Calculated properties

Formula	Symmetry	System	Method	Remark	Result
dissociative electron attachment to gas-phase CHFI₂ yielding CHI₂⁻ + F	-	-	CCSD(T)//ωB97X-D3(BJ)	not checked against measurements	thermochemical onset at 0 K 2.45 eV
thermal ALD of Mo on Mo(110) from MoH2(EtCp)2, then O3	-	doses: 10 Pa for 2 s then 100 Pa for 10 s, with 5 s purges	a mean-field microkinetic model on RPBE//rev-vdW-DF2 (worse than guessing on published processes)	this model missed its lab check; the precursor already loosens a ligand as it lands; the model has no sink for the precursor's carbon, so any that stays limits growth; saturation is unsure, as dense layers rebuild the surface; no growth of Mo, with solid Mo4O11 favoured; that may be false, as this functional puts deposition too far uphill	net Mo gain per ALD cycle at a substrate temperature of 100 °C 0.00 atoms/nm²; net Mo gain per ALD cycle at a substrate temperature of 200 °C 0.00 atoms/nm²
amorphous InGaZnO₄ with 6.9 OH groups/nm²	-	surface O atom (bonded to Zn and 2 Ga, and to In of the adsorbate; 0.5 Å below the adsorbate-free surface's top heavy atom) beside the adsorbed product of the step O-In(acac)2* + H2O → O-In(OH)(acac)* + Hacac (earlier: In(acac)3 binds at O-H and loses acac as Hacac), adsorption density 0.86 nm⁻²	r2SCAN on r2SCAN+rVV10 geometries	one small patch, and a learned potential made the glass; the surface is metastable, as it has a lower form; the product may have lower forms	initial-state Bader charge of O (no core hole) -1.29 e; Bader charge on O in the core-hole state, including the charge of the hole -0.81 e
Si(100)(2×1)-H, one H atop each dimer atom	-	etch step (*Ge)2(*GeH)SiH + HCl(g) → (*Ge)2SiHCl + *GeH2 (HCl breaking the Si-Ge dimer bond; Ge in place of three of the site's Si neighbours), simulation cell with a 1.18 nm² cross-section parallel to the surface	transition-state theory on r2SCAN+rVV10	this method missed its lab check on barriers	log10(rate/s⁻¹) per free site, from the gas at 1 Torr and 25 °C -16.4; log10(rate/s⁻¹) per free site, from the gas at 1 Torr and 250 °C -8.0; log10(rate/s⁻¹) per free site, from the gas at 1 Torr and 600 °C -3.4; lg(k/s⁻¹) at 25 °C, reactant already adsorbed -10.2
second transition state in the aqueous cleavage of the Hf-O bond of Hf(OH)3-OHf(OH)3 (a cluster model of HfO2) by two HF	-	3 further explicit waters, etchant at 1 mol/L, its parts already together, a path on which the metal first binds the new group; at this point: Hf-F forms and 2 H transfers	B3LYP-D4/C-PCM	-	internuclear distance of the scissile Hf–O bond to the leaving group 2.181 angstrom; absolute value of the imaginary frequency 65 cm-1; Hf-F distance (forming bond) 3.276 angstrom; angle between the forming bond and the leaving-group bond 75 deg
RuHCl(CO)₃* → RuCl(CO)₃* + H* on Ru(0001)	-	-	rev-vdW-DF2	this method puts whole depositions too far uphill; a ligand is bound by another atom than usual	reaction energy E_rxn, non-interacting separate adsorbates -0.58 eV
a free-standing (100) film of 6 cation layers cut from polar orthorhombic (Pca21) HfO2	-	polar axis c, at +1.5% biaxial strain, bare	HSE06 on r2SCAN+rVV10 geometries	this method missed its lab check; it may have no barrier to the lower form; only metastable; the k-mesh can miss a band edge	IP (bulk VBM, average of both sides) 8.69 eV
diamond-cubic Ge	Fd3̄m	yttrium at a substitutional site, net magnetization 0 μB (q = +1), 1 μB (q = 0)	HSE06 + one-dimensional multiphonon theory	it has rearranged away from the named sites; one charge is never the lowest (negative U); from an extrapolated curve; such values missed their lab check badly, and real capture can be far faster	direct MPE hole capture cross section at 300 K (initial charge 0) 1.2e-14 cm²; direct MPE hole capture cross section at 150 K (initial charge 0) 2.2e-14 cm²; direct MPE hole capture cross section at 450 K (initial charge 0) 8.4e-15 cm²; hole capture coefficient Cp at 300 K by direct multiphonon capture, initial charge state 0 2.3e-07 cm³/s; thermal activation energy of σp near 300 K, hole capture by the defect in charge state 0 -0.02 eV
zincite (ZnO)	-	interstitial silver, lowest-energy structure on the migration pathway	DFT-PBEsol	a rival form or path lies close; not checked against measurements	defect relaxation volume in charge state +1 at EF = E_VBM 18.9 Å^3; relaxation volume (charge state +1, electron reservoir at the CBM) 20.5 Å^3
a-Si₃N₄ surface bearing 4.3 NH₂ groups and 4.3 NH groups per nm²	-	inhibitor layer of ethanethiol (bound by EtSH + NH2* → C2H5S* + NH3), cell footprint 1.16 nm²	r2SCAN+rVV10	this method missed its lab check on layers' densities and losses; one patch of a glass that a learned potential made; the slab has a lower form; this layer may not form	saturation coverage, until sites run out or further molecules gain over 0.6 eV less than the first 3.4 molecules per nm²
SiH₂I(ads) → SiH₂(ads) + I(ads) on Si-terminated NbSi₂(101̄2)	-	-	optB88-vdW//rev-vdW-DF2	not checked against measurements; a bond is so stretched that an adsorbate may be little more than its pieces	reaction energy E_rxn, non-interacting separate adsorbates -0.49 eV
SiO2 on Si(110)	-	O atom (bonded to 2 Si at 1.62 to 1.66 Å with an angle of 142°; 3.3 Å from the defect's centre; 0.9 Å into the amorphous SiO2 from the interface) at a Si dangling bond (backed by three Si, a centre of the Pb family) (charge 0; spin moment 1 μB; 0.8 Å into the Si from the interface) in a stack	r2SCAN ΔSCF on HSE06 geometries	atoms' shifts narrowly missed their lab check; one small model of the interface; the mean of any spin-split line	EB(O 1s, with defect) − EB(O 1s, same atom without defect) 0.00 eV
gas-phase reaction e + AlOBr → AlBr + O⁺ + 2e	-	-	CCSD(T)//ωB97X-D3(BJ)	not checked against measurements	thermochemical onset at 0 K 17.88 eV
Pt(111)/amorphous SiO₂/Pt(111) stack	-	O atom (bonded to 2 Si at 1.61 to 1.62 Å with an angle of 169°; 4.9 Å into the amorphous SiO2 from the electrode's outer plane) in a stack	r2SCAN ΔSCF	atoms' shifts narrowly missed their lab check; one small model of the interface; the stack has a lower, rebuilt form; the oxide's binding energies are probably too high	EB(O 1s) relative to EF, calibrated to one measured peak 532.33 eV
Cl at the Σ5 (001) twist GB in fcc Cu	-	one segregated atom for every 0.64 nm² of boundary	DFT-r2SCAN	not checked against measurements	FS segregation energy with the solute staying at the site exposed by cleavage, substitutional site in bulk Cu as zero (negative = bound) -3.64 eV
clean Rh(111) surface	-	N atom (bonded to N) of intact adsorbed N2, adsorption density 1.01 nm⁻²	r2SCAN ΔSCF on r2SCAN+rVV10 geometries	not checked against measurements	N 1s core-level shift vs. N-bonded N in gaseous N₂ (adsorbate-free surface work function added to the binding energy) -5.79 eV; initial-state component of the N 1s binding-energy shift with respect to N bonded to one other N in the free N₂ molecule (vacuum-referenced by adding the adsorbate-free surface's work function) 0.09 eV; final-state contribution to the N 1s core-level shift relative to N bonded to N in gas-phase N₂ after adding the work function of the adsorbate-free surface -5.88 eV